Calculated properties

In$_2$Ni$_2$Sr, (001) surface slab, about 10 Å thick (on the ordered crystal's own axes), with Sn for the outermost In by HISS+SOC => work function 4.58 eV
LiO$_3$(100) surface (Imm2), 6.8 Å film by DFT (r2SCAN) => work function 5.16 eV